1. Sn5SiGe6 in P3m1, +2% biaxial strain in the (11-20) plane: PET-OMat-S (machine-learned potential) volume per atom 29.5 Å3/atom
2. In2GaAlN4 in Cm, +0.8% biaxial strain in the (001) plane: GFN1-xTB (tight binding) strain-induced change in total energy 0.828 meV per atom, mean biaxial stress (tension positive) 1.096 GPa